DFT results

We ran HSE06 on orthorhombic Y<sub>3</sub>AlO<sub>6</sub> (Cmc2<sub>1</sub>) and found that its calculated least direct gap is 6.24 eV.
When Sc3SnO (Cmcm) is calculated with r2SCAN+rVV10, the net moment is 0.00 μB per atom.
We ran r2SCAN on orthorhombic AuSc<sub>7</sub>Hf<sub>16</sub>N<sub>16</sub> (Fmmm) and found that its shear modulus is 93 GPa and its Young's modulus is 236 GPa.
When SrGaAlTe4 (P4/nbm) is calculated with r2SCAN+rVV10, the volume is 32.7 Å³ per atom.